| formula | case | method | remark | Hf Bader charge (ground state) [e] | Q_Bader of Hf (final state, incl. core-hole charge) [e] | Bader electrons gained by the adsorbate upon core-hole creation (overestimates the charge transfer) |
|---|---|---|---|---|---|---|
| amorphous HfO2 with 6.7 OH per nm² | Hf atom (in C7H12HfNO; bonded to N, O and 5 C, and to 2 O of the surface) of the adsorbed product of the step O-Hf(C5H5)(NMe2)2* + H2O → O-Hf(C5H5)(NMe2)(OH)* + HNMe2 (earlier: HfCp(NMe2)3 binds at O-H and loses NMe2 as HNMe2), coverage 0.84 per nm² | r²SCAN on r²SCAN+rVV10 geometries | one small patch, and a learned potential made the glass; the product may have lower forms | 2.43 | 2.45 | 0.31 |